| Formula | Symmetry | Case | Method | Remark | Result |
|---|---|---|---|---|---|
| orthorhombic Ag$_3$Sb | No. 59 | (100)-oriented surface, slab: large | RPBE | - | adsorption energy of S by RPBE -0.17 eV |
| monoclinic Ag$_{18}$AuHg$_3$In$_6$ | No. 12 | (001)-oriented surface | RPBE | relaxed again to a c axis 12% longer than its try's | adsorption energy of S by RPBE 0.62 eV |
| tetragonal Pd$_2$Cu$_9$Au$_2$Zn$_3$Sb$_2$ | No. 99 | (001)-oriented surface | RPBE | - | adsorption energy of S by RPBE 0.35 eV |
| Rh2BiSb | P21/m | (001) surface | RPBE | - | adsorption energy of S by RPBE -0.40 eV; adsorption energy of CO by RPBE -1.04 eV; adsorption energy of S less that of CO by RPBE 0.64 eV |
| hexagonal NiPtSn | No. 194 | (0001)-oriented surface | RPBE | - | adsorption energy of S by RPBE -0.20 eV |
| trigonal Ag$_{10}$Hg$_3$In$_3$ | No. 164 | (0001)-oriented surface | RPBE | relaxed again to a volume 9% larger than its try's | adsorption energy of S by RPBE 0.36 eV |
| PdCu3In2 | P-3m1 | (01-12) surface, slab: large | RPBE | - | adsorption energy of S by RPBE -1.21 eV |
| hexagonal PtGa | No. 194 | (11$\bar{2}$0)-oriented surface, slab: large | RPBE | - | adsorption energy of S by RPBE -0.55 eV |
| monoclinic TaNi$_2$Te$_3$ | No. 11 | (10$\bar{1}$)-oriented surface | RPBE | - | adsorption energy of S by RPBE 1.44 eV |